Simulation summary

crystal; symmetry; case; method; remark; result
C16H4F6P2Se2; No. 2; -; r²SCAN+rVV10; doubtful: the cell isn't fully relaxed; mean atomic volume 12.5 Å³ per atom
Hg3CuMg2O6; No. 12; -; PBEsol; -; Cu-site bond length averaged over the 6 nearest neighbours 2.080 angstrom
SnU; No. 166; uniaxial strain ε = +2.4% along [0001]; MACE-MPA-0 (machine-learned potential); -; mean atomic volume 24.2 Å³ per atom
Ga6P2AsSb3; No. 156; -; r²SCAN; -; mean atomic volume 24.9 Å³ per atom